Simulation summary

With rev-vdW-DF2, we obtain for V_Cd× in CdSn2Te3 (I4/mmm, #139) (relative to the pure elements, supercell of 30 atoms) (remark: doubtful: it includes the strain energy of another functional's geometry) a ΔEf of 0.73 eV.